Calculated properties

crystal; system; functional; remark; result
gaseous In(NCO)3; name: tris(isocyanato)indium; binary-encounter-Bethe (BEB) theory on G0W0 levels//ωB97X-D3(BJ); this method missed its lab check; peak total electron-impact ionisation cross-section 17.1 Å²
gaseous GaCl2Br; name: bromodichlorogallium; binary-encounter-Bethe (BEB) theory on Hartree-Fock orbitals with an ωB97M-V threshold; this method missed its lab check; peak total electron-impact ionisation cross-section 12.1 Å²
gaseous ZnEt2(NH3); name: amminediethylzinc; binary-encounter-Bethe (BEB) theory on Hartree-Fock orbitals with an ωB97M-V threshold; this method missed its lab check; peak total electron-impact ionisation cross-section 17.7 Å²
gaseous GaH(NMe2)2; name: bis(dimethylamido)hydridogallium; binary-encounter-Bethe (BEB) theory on G0W0 levels//ωB97X-D3(BJ); this method missed its lab check; peak total electron-impact ionisation cross-section 20.8 Å²
gaseous MnBr2; name: manganese dibromide; binary-encounter-Bethe (BEB) theory on G0W0 levels//ωB97X-D3(BJ); not checked against measurements; "peak total electron-impact ionisation cross-section 11.9 Å²; energy of the electron-impact ionisation cross-section maximum 65 eV"
gaseous AlH(tBu); name: (tert-butyl)hydridoaluminium; binary-encounter-Bethe (BEB) theory on Hartree-Fock orbitals with an ωB97M-V threshold; this method missed its lab check; peak total electron-impact ionisation cross-section 14.8 Å²
gaseous P(SiMe3)Cl2; name: dichloro(trimethylsilyl)phosphine; binary-encounter-Bethe (BEB) theory on G0W0 levels//ωB97X-D3(BJ); this method missed its lab check; peak total electron-impact ionisation cross-section 23.7 Å²
gaseous GeHFCl; name: chlorofluorogermyl radical; binary-encounter-Bethe (BEB) theory on G0W0 levels//ωB97X-D3(BJ); this method missed its lab check; peak total electron-impact ionisation cross-section 7.96 Å²
gaseous AsBr2; name: arsenic dibromide; binary-encounter-Bethe (BEB) theory on G0W0 levels//ωB97X-D3(BJ); this method missed its lab check; peak total electron-impact ionisation cross-section 12.8 Å²
gaseous Sn(OH)(iPr-amd); name: (N,N'-diisopropylacetamidinato)(hydroxo)tin; binary-encounter-Bethe (BEB) theory on G0W0 levels//ωB97X-D3(BJ); this method missed its lab check; peak total electron-impact ionisation cross-section 33.3 Å²
gaseous Ga(NEt2)3; name: tris(diethylamido)gallium; binary-encounter-Bethe (BEB) theory on G0W0 levels//ωB97X-D3(BJ); this method missed its lab check; peak total electron-impact ionisation cross-section 46.9 Å²
gaseous SiFCl2I; name: dichlorofluoroiodosilane; binary-encounter-Bethe (BEB) theory on G0W0 levels//ωB97X-D3(BJ); this method missed its lab check; peak total electron-impact ionisation cross-section 14.8 Å²
gaseous WO2(OtBu)2; name: bis(tert-butoxo)dioxotungsten; binary-encounter-Bethe (BEB) theory on Hartree-Fock orbitals with an ωB97M-V threshold; not checked against measurements; "peak total electron-impact ionisation cross-section 28.3 Å²; energy of the electron-impact ionisation cross-section maximum 86 eV"
gaseous AlMe(AsH3); name: (arsine)(methyl)aluminium; binary-encounter-Bethe (BEB) theory on G0W0 levels//ωB97X-D3(BJ); this method missed its lab check; peak total electron-impact ionisation cross-section 13.3 Å²
gaseous GaO; name: gallium monoxide; binary-encounter-Bethe (BEB) theory on G0W0 levels//ωB97X-D3(BJ); this method missed its lab check; peak total electron-impact ionisation cross-section 5.09 Å²
gaseous GaMe(NMe2); name: (dimethylamido)(methyl)gallium; binary-encounter-Bethe (BEB) theory on G0W0 levels//ωB97X-D3(BJ); this method missed its lab check; peak total electron-impact ionisation cross-section 15.5 Å²
gaseous AlMe(NH2)2; name: diamido(methyl)aluminium; binary-encounter-Bethe (BEB) theory on Hartree-Fock orbitals with an ωB97M-V threshold; this method missed its lab check; peak total electron-impact ionisation cross-section 11.1 Å²
gaseous AlFCl; name: chlorofluoroaluminium; binary-encounter-Bethe (BEB) theory on G0W0 levels//ωB97X-D3(BJ); this method missed its lab check; peak total electron-impact ionisation cross-section 7.23 Å²
gaseous SiF3I; name: trifluoroiodosilane; binary-encounter-Bethe (BEB) theory on Hartree-Fock orbitals with an ωB97M-V threshold; this method missed its lab check; peak total electron-impact ionisation cross-section 9.19 Å²
gaseous Zr(NMe2)2; name: bis(dimethylamido)zirconium; binary-encounter-Bethe (BEB) theory on G0W0 levels//ωB97X-D3(BJ); "not checked against measurements; a ground state's spin is unsure; spin-contaminated"; "peak total electron-impact ionisation cross-section 24.6 Å²; energy of the electron-impact ionisation cross-section maximum 66 eV"
gaseous BOCl; name: chlorooxoboron; binary-encounter-Bethe (BEB) theory on Hartree-Fock orbitals with an ωB97M-V threshold; this method missed its lab check; peak total electron-impact ionisation cross-section 5.58 Å²
gaseous ZnH(OSiMe3); name: hydrido(trimethylsiloxo)zinc; binary-encounter-Bethe (BEB) theory on G0W0 levels//ωB97X-D3(BJ); this method missed its lab check; peak total electron-impact ionisation cross-section 17.7 Å²
gaseous SiH2(OSiMe3); name: dihydrido(trimethylsiloxo)silicon; binary-encounter-Bethe (BEB) theory on G0W0 levels//ωB97X-D3(BJ); this method missed its lab check; peak total electron-impact ionisation cross-section 18.4 Å²
gaseous Cd(OH); name: hydroxocadmium; binary-encounter-Bethe (BEB) theory on G0W0 levels//ωB97X-D3(BJ); this method missed its lab check; peak total electron-impact ionisation cross-section 7.18 Å²
gaseous Ru(CO)2(PMe3); name: dicarbonyl(trimethylphosphine)ruthenium; binary-encounter-Bethe (BEB) theory on G0W0 levels//ωB97X-D3(BJ); not checked against measurements; "peak total electron-impact ionisation cross-section 27.8 Å²; energy of the electron-impact ionisation cross-section maximum 73 eV"
gaseous VH(NHMe)3; name: hydridotris(methylamido)vanadium; binary-encounter-Bethe (BEB) theory on G0W0 levels//ωB97X-D3(BJ); not checked against measurements; "peak total electron-impact ionisation cross-section 22.5 Å²; energy of the electron-impact ionisation cross-section maximum 75 eV"
gaseous GaMe2; name: dimethylgallium; binary-encounter-Bethe (BEB) theory on Hartree-Fock orbitals with an ωB97M-V threshold; this method missed its lab check; peak total electron-impact ionisation cross-section 9.51 Å²
gaseous SiF2(NHMe); name: difluoro(methylamido)silicon; binary-encounter-Bethe (BEB) theory on G0W0 levels//ωB97X-D3(BJ); this method missed its lab check; peak total electron-impact ionisation cross-section 10.2 Å²
gaseous CrO2H(NMe2); name: (dimethylamido)hydridodioxochromium; binary-encounter-Bethe (BEB) theory on Hartree-Fock orbitals with an ωB97M-V threshold; "not checked against measurements; its ionization threshold is unsure"; "peak total electron-impact ionisation cross-section 12.7 Å²; energy of the electron-impact ionisation cross-section maximum 90 eV"
gaseous BMe2(NC4H8); name: dimethyl(pyrrolidino)borane; binary-encounter-Bethe (BEB) theory on G0W0 levels//ωB97X-D3(BJ); this method missed its lab check; peak total electron-impact ionisation cross-section 21.8 Å²
gaseous ScCp2(SH); name: bis(cyclopentadienyl)(sulfanyl)scandium; binary-encounter-Bethe (BEB) theory on G0W0 levels//ωB97X-D3(BJ); not checked against measurements; "peak total electron-impact ionisation cross-section 32.5 Å²; energy of the electron-impact ionisation cross-section maximum 68 eV"
gaseous BClBr2; name: dibromochloroborane; binary-encounter-Bethe (BEB) theory on G0W0 levels//ωB97X-D3(BJ); this method missed its lab check; peak total electron-impact ionisation cross-section 13.3 Å²